At the PET-OMat-S (machine-learned potential) level, TiSi2 (space group Immm) shows a total energy with respect to the Fddd structure of 160.7 meV/atom.

According to BKS (force field), low cristobalite (SiO2) has a total energy with respect to the Fddd structure of 28.27 meV/atom.